Calculated properties

HISS run on V12CuGe3 (space group Pmmm), neutral v_V (site 5 of 5), supercell size: 32 atoms finished: electronic DOS in a window of about ±0.4 eV centered on the Fermi energy = 0.685 states/eV per atom
OFR2 run on Ta5Si (space group Cmmm) finished: electronic DOS in a window of about ±0.4 eV centered on the Fermi energy = 0.794 states/eV per atom
MS0 run on anti-ThCr2Si2-type La2BiO2, Mg_Bi, 20% Mg substitution finished: electronic DOS in a window of about ±0.4 eV centered on the Fermi energy = 0.211 states/eV per atom
HSE06 hybrid DFT run on Hf2NbTi2C5 (space group R-3m), neutral V_Ti, supercell size: 40 atoms finished: electronic DOS in a window of about ±0.4 eV centered on the Fermi energy = 0.181 states/eV per atom
DFT (PBEsol) run on HfIrAl2 (space group Cmcm), Au_Ir, 1 out of 8 finished: electronic DOS in a window of about ±0.4 eV centered on the Fermi energy = 0.392 states/eV per atom
optB88-vdW run on Ta2PdS6 (space group C2/m) finished: electronic DOS in a window of about ±0.4 eV centered on the Fermi energy = 0.133 states/eV per atom
r2SCAN meta-GGA run on MgCoAs (space group Pnma), Zn_Mg, 1 out of 8 finished: electronic DOS in a window of about ±0.4 eV centered on the Fermi energy = 0.478 states/eV per atom, degree of spin polarisation around EF = 9.29 %, net spin magnetization integrated over the cell = 3.944 μB, highest spin moment of any atom = 0.585 μB
r2SCAN meta-GGA run on Sr2CuSO2 (space group Immm) finished: electronic DOS in a window of about ±0.4 eV centered on the Fermi energy = 0.140 states/eV per atom